Simulation summary

- hydroxylated α-Al2O3(0001) slab carrying 15.3 bridging OH groups per square nanometer of surface, Al atom (in CH3AlClO3; bonded to C and Cl, and to 3 O of the surface) of the adsorbed product of the step O-AlMeCl* + O3 → O-AlCl(CH2-OOOH)* (earlier: AlMe2Cl monomer binds at O-H and loses Me as CH4), coverage 0.73 per nm²: r2SCAN ΔSCF on r2SCAN+rVV10 geometries (remark: its lab check passed, but had no case like this; the product may have lower forms) Al 2p3/2 core-level shift with respect to the substrate line 0.49 eV, Al 2p3/2 XPS shift due to initial-state effects, measured from the substrate's own peak 0.35 eV, final-state relaxation term in BE(Al 2p3/2) − BE(substrate Al 2p3/2) 0.14 eV